At the r²SCAN level, CaMn3Al9 (#12) shows a maximum magnetic moment on an individual atom of 2.83 Bohr magnetons, a magnetic polarization J of 0.00 T, a magnitude of the spin polarization at the Fermi level of 0.00 % and a min(E_non-FM) − E_FM of -13 meV per magnetic atom.